Calculated properties

Zr12C6AsP2Se3 in P-62m, hexagonal | LDA (remark: doubtful: it includes the strain energy of another functional's geometry) | energy of mixing from Zr4C2PSe and Zr4C2AsSe in the P-6m2 structure 3.045 meV/atom